- reaction Ti(N(CH3)2)4* → Ti(CH3NCH2)(N(CH3)2)3* + H* on Si-terminated C54-TiSi2(111) precovered with 3.9 N(CH3)2 per nm², 1.82 nm² cell: harmonic transition-state theory on rev-vdW-DF2 (remark: this method missed its lab check on clean surfaces' barriers; the search may have missed a lower arrangement of the layer; may be too fast, as any rise to the separated fragments isn't counted) 200 °C forward rate constant, log10(k/s⁻¹) -3.5, 300 °C forward rate constant, log10(k/s⁻¹) -0.7, 400 °C forward rate constant, log10(k/s⁻¹) 1.2, base-10 logarithm of the reaction probability per incident gas molecule at 300 °C, if not blocked by the layer -14.4
- the reaction Ir(acac)(CO)2* + O* → Ir(acac)(CO)* + CO2* on Ir(100), acac: acetylacetonate: harmonic transition-state theory on rev-vdW-DF2 (remark: this method missed its lab check on barriers; only an estimate, as no saddle converged) log10 of the forward rate constant in s⁻¹ at 200 °C, per site at unit coverages -0.1, log10 of the forward rate constant in s⁻¹ at 300 °C, per site at unit coverages 2.1, log10 of the forward rate constant in s⁻¹ at 400 °C, per site at unit coverages 3.6, log10 of the site-normalized backward rate constant in s⁻¹ at unit coverages, 300 °C 4.6
- surface reaction AlI4* → AlI3* + I* over θ-CuAl2(101) (Al/Cu termination): harmonic transition-state theory on RPBE//rev-vdW-DF2 200 °C forward rate constant, log10(k/s⁻¹) 8.9, 300 °C forward rate constant, log10(k/s⁻¹) 9.6, 400 °C forward rate constant, log10(k/s⁻¹) 10.0, log10 of the site-normalized backward rate constant in s⁻¹ at unit coverages, 300 °C 1.8
- HCOOH* → CHOH* + O* on Ru(0001) precovered with 9.8 O/nm², 1.02 nm² cell: harmonic transition-state theory on optB88-vdW//rev-vdW-DF2 (remark: the same calculation in rev-vdW-DF2 missed its lab check on clean surfaces' barriers; the barrier may be too high, as the path starts above the reactants' lowest state) 200 °C forward rate constant, log10(k/s⁻¹) -2.7, 300 °C forward rate constant, log10(k/s⁻¹) -0.1, 400 °C forward rate constant, log10(k/s⁻¹) 1.7, log10 of the site-normalized backward rate constant in s⁻¹ at unit coverages, 300 °C 6.0, base-10 logarithm of the reaction probability per incident gas molecule at 300 °C, if not blocked by the layer -8.9